hybrid DFT (HSE06) predicts that Ga3Al3AsSb5 [Pm] has a calculated widest gap near the Fermi level of 0.968 eV and a calculated gap between filled and empty levels of 0.968 eV.
hybrid DFT (HSE06) gives the neutral Ag vacancy (next to 5 Ag, 5 Al and 2 Y) in intermetallic YAg7Al5 [C2, monoclinic] (26-atom cell) a density of states within about 0.4 eV of the Fermi level of 0.278 states/eV per atom.
r2SCAN+D3(BJ)-ATM predicts that the neutral Ga vacancy (site 2 of 2) in indium gallium phosphide (InGa6P7) [R3, rhombohedral] (28-atom cell) (remark: doubtful: the moment doesn't fit the electron count, so bands are partly filled on this k-mesh) has a net spin moment of the cell of 2.778 μB and a largest spin moment on one atom of 0.383 μB.
hybrid DFT (HSE06) gives La2AuGe [P4/mmm] (remark: doubtful: it includes the strain energy of another functional's geometry) a formation energy of -0.8 eV/atom.